Compound, Case, Functional, Remark, Result
Cl/Si(100)-(2×1) with Cl-Si-Si-Cl dimers, "etch step (*Si)2(*SiCl)Si• + NF3(g) → (*Si)2(*SiCl)SiF + NF2(g) (the dangling bond taking F from NF3), periodic slab with a lateral area of 1.18 nm²", RPBE//r²SCAN+rVV10, r2SCAN+rVV10 missed its lab check on barriers; semilocal DFT tends to lower or remove radicals' barriers, "activation barrier (from the adsorbed state) 0.08 eV; transition-state energy (relative to the separated reactants) 0.16 eV; reverse barrier (from the adsorbed products) 3.05 eV; overall barrier (largest rise from any state to a later one, desorption included) 0.16 eV"
amorphous SiO2 (4.1 OH/nm²) after the reaction Mo(CO)6 → Mo(CO)5* + CO, "reaction Mo(CO)5* + H2 → Mo(CO)5(H2) (which leaves the surface), lateral cell area: 1.45 nm²", r²SCAN+rVV10, not checked against measurements; one patch of a glass that a learned potential made; the slab has a lower form, activation barrier (from the adsorbed state) 0.42 eV; transition-state energy (relative to the separated reactants) 0.35 eV; reaction energy (from the separated reactants to the adsorbed products) 0.01 eV; reaction energy (from the separated reactants to the separated products) 0.83 eV; desorption energy of the gaseous product 0.82 eV